crystal, space group, theory, magnitude of the Cu quadrupole coupling constant [MHz], highest Cu NQR frequency [MHz]
V2Rh9Cu, P4/mmm, DFT-r2SCAN, 6.76, 3.38